| Crystal | System | Method | Remark | Eb of the pristine domain wall (same wall area) [eV] |
|---|---|---|---|---|
| N(O) substitutional point defect at the 180° domain wall with (010) wall plane in FE orthorhombic Pca2_1 Hf0.5Zr0.5O2 | with the tetragonal pattern kept and the polar layers in register, cations ordered in planes that alternate along c, at -1% biaxial strain across the polar axis, charge -1, defect at (0.25, 0.75, 0.25) of the non-polar parent's cell, 3-fold O site, one defect per 53 Å² of wall, wall moving with oxygen staying in its cation tetrahedron | PBEsol on r²SCAN+rVV10 geometries | not checked against measurements | 0.080 |
| a vacancy of O at the 180° domain wall on (010) in polar orthorhombic (Pca21) HfO2 | with the tetragonal pattern kept and the polar layers in register, charge +1, defect at (0.25, 0.25, 0.25) of the non-polar parent's cell, 4-fold O site, one defect per 53 Å² of wall, wall moving with oxygen staying in its cation tetrahedron | r²SCAN on r²SCAN+rVV10 geometries | not checked against measurements | 0.282 |
| Si(Hf) substitutional point defect at the 180° domain wall with (010) wall plane in FE orthorhombic Pca2_1 Hf0.5Zr0.5O2 | tetragonal pattern kept, polar layers in register, cation planes ordered alternately along c, -1% biaxial strain transverse to the polar axis, charge 0, defect at (0, 0, 0) (non-polar parent cell), 1 defect per 53 Å² of wall, path with O staying inside its cation tetrahedron | r²SCAN on r²SCAN+rVV10 geometries | not checked against measurements | 0.116 |
| a proton bound to N at the 180° domain wall on (21-30) in wurtzite AlN | an IDB* with a kink every 2½ cells, whose step moves those kinks, charge +1, one defect per 123 Å² of wall | HSE06 on r²SCAN+rVV10 geometries | not checked against measurements | 1.497 |